Computed values

At the r²SCAN+D3(BJ) level, In2GaPAs2 (space group I-4m2) shows an effective mass of electrons of 0.04 m0.

According to LDA, Al2BP3 (space group I-4m2) (-0.5% uniaxial strain along [100]) has an effective mass of electrons of 0.33 m0.